KCdSbCl6 [P312], (11-20) surface, 13.7 Å film / optB86b-vdW (remark: doubtful: it includes the strain energy of another functional's geometry) / specific surface energy 0.26 J/m^2
PbSnS2 [R3m], germanium substituting for tin (Ge_Sn), 1/7 substitution / DFT (LDA) (remark: doubtful: it includes the strain energy of another functional's geometry) / ΔE_sub 0.40 eV
Ti4RhAg [P4/mmm], (110) surface, 8.5 Å film / DFT-r2SCAN / average nearest-neighbor distance 2.660 Å / vertical distance between the film's topmost and bottommost nuclei 6.401 Å / shortest nearest-neighbor distance 2.569 Å
Mg3La3PdIn2, (10-10) thin film, thickness ≈ 13 Å, indices referred to the ordered cell / DFT-r2SCAN / E_vac − EF 3.03 eV
Mg3MoO6 [R-3], neutral magnesium self-interstitial (Mg_i), cell size N_atoms = 40 / r2SCAN+rVV10 / total spin moment per cell 2 Bohr magnetons
MgPb2Se3 [P-3m1], Te substituting for Se (next to 6 Pb), 1 in 12 / DFT-HSE06 (remark: doubtful: it includes the strain energy of another functional's geometry) / ΔE_sub 0.57 eV
GeSnS2Te2 [C2/m] / r2SCAN+D3(BJ) / density of states N(E) averaged over approximately EF ± 0.4 eV 0.388 states/eV per atom
SrYAgSTe2 [Cmcm] / r2SCAN+D3(BJ)-ATM / computed widest DOS gap near the Fermi level EF 1.223 eV / computed highest occupied to lowest unoccupied eigenvalue gap 1.223 eV
zircon (ZrSiO4), silver substituting for silicon (Ag_Si), 1/6 substitution / DFT-PBEsol / ΔE_sub 12.00 eV
B4PAs2Sb [R3m], neutral arsenic vacancy defect (v_As) (site 1 of 2), cell size N_atoms = 32 / DFT-r2SCAN (remark: doubtful: the cell, or its vacuum, may be too small for this result) / maximum local spin moment 0.411 Bohr magnetons
LaYSn2Sb2O12 [P31m] / DFT-r2SCAN / reciprocal of the direction-averaged inverse hole effective mass 2.913 m_0 / excess enthalpy over a mechanical mixture of P-31m LaSnSbO6 and P-31m YSnSbO6 -0.539 meV atom⁻¹
LaPt4Ag [F-43m], Pd substituting for Pt, 1 in 16 / HISS / density of states N(E) averaged over approximately EF ± 0.4 eV 0.466 states/eV per atom
MgZrRh [Pnma], iridium substituting for rhodium (Ir_Rh), 1/8 substitution / optB88-vdW / density of states N(E) averaged over approximately EF ± 0.4 eV 0.597 states/eV per atom
Ir4Ni5 [I4/mmm] / vdW-DF2 / density of states N(E) averaged over approximately EF ± 0.2 eV 1.565 states/eV per atom
Ca2Mg5Y [I4/mmm], neutral calcium vacancy defect (v_Ca), cell size N_atoms = 32 / DFT-PBEsol / density of states N(E) averaged over approximately EF ± 0.4 eV 0.747 states/eV per atom
CaTi2O4 [Cmcm], selenium substituting for oxygen (Se_O) (next to 2 Ca and 3 Ti), 1/24 substitution / r2SCAN+rVV10 / ΔE_sub 6.38 eV
Ti3MoC4 [R-3m], neutral molybdenum vacancy defect (v_Mo), cell size N_atoms = 32 / DFT-PBEsol / density of states N(E) averaged over approximately EF ± 0.4 eV 0.278 states/eV per atom
Ga2Al3P3Sb2 [Imm2], (100)-oriented surface, thickness t = 8.1 Å / WC / conduction band minimum below the vacuum level 4.04 eV
ordered Ba0.5Sr0.5Al [Cmcm], (110)-oriented surface, thickness t = 8.8 Å / MS1 / E_vac − EF 2.65 eV
Hf3Mn2Pd [P4/mmm], (110)-oriented surface, thickness t = 9.0 Å / DFT-r2SCAN (remark: doubtful: the cells may differ in a second way, such as a distortion that only some of them made, so their differences needn't come from the stated change) / E_vac − EF 4.06 eV
L11 PtCu [R-3m], Au substituting for Pt, 1 in 16 / SG4 / density of states N(E) averaged over approximately EF ± 0.4 eV 0.499 states/eV per atom
YHfSb [P4/nmm], neutral hafnium vacancy defect (v_Hf), cell size N_atoms = 24 / DFT-r2SCAN / average outward movement of the atoms coordinating the defect site -0.046 Å / greatest distance moved by any host atom 0.112 Å
SrCuGaN [P4/nmm] / OFR2 (remark: doubtful) / density of states N(E) averaged over approximately EF ± 0.2 eV 0.276 states/eV per atom
BaMg2Au2 [I4/mmm], neutral Au interstitial, 25-atom cell / DFT-PBEsol / density of states N(E) averaged over approximately EF ± 0.4 eV 0.508 states/eV per atom
BiGaTeO6 [P312] / SevenNet-l3i5 (machine-learned potential) / modulus of rigidity (Hill average) 56.63 GPa / Young's modulus (Voigt–Reuss–Hill average) 147.9 GPa / second-order elastic constant C11 236.0 GPa / second-order elastic constant C12 113.1 GPa / second-order elastic constant C13 81.33 GPa / second-order elastic constant C33 155.6 GPa
Ba3CoC4 [P-1] / DFT-PBEsol / cell parameter a 4.002 Å / unit cell dimension b 4.767 Å / cell length c 8.699 Å / crystallographic density Dx 5.401 g/cc / average nearest-neighbor distance 1.954 Å / mean interatomic distance between cobalt and its 2 nearest neighbouring atoms 1.813 Å
Hf3PdNi2Al3 [P-62m] / HSE12 / computed Eg 0.00 eV
K2HfH6 [P-62m], Rb substituting for K, 1 in 12 / DFT-HSE06 / cell parameter a 6.368 Å / cell length c 3.272 Å / mean dopant–neighbour distance over the 9 closest atoms 2.762 Å / ΔV/V (per-atom volumes) 0.937 %
CaPdAg [Imma] / AM05 / density of states N(E) averaged over approximately EF ± 0.4 eV 0.353 states/eV per atom
K2Li4LuScSb4 [C2/m] / DFT-HSE06 (remark: doubtful: it includes the strain energy of another functional's geometry) / excess enthalpy over a mechanical mixture of P-3m1 KLi2LuSb2 and P-3m1 KLi2ScSb2 2.932 meV atom⁻¹
Cu2MnSiS4 [I-42m] / DFT-r2SCAN / me* 1.94 m_0
YMnC2 [P63/mmc] / DFT-PBEsol / second-order elastic constant C13 113.8 GPa / second-order elastic constant C33 372.3 GPa / second-order elastic constant C44 144.9 GPa / maximum local spin moment 1.639 Bohr magnetons / VRH Poisson's ratio 0.210 / aggregate compressional wave velocity VP 7.248 km/s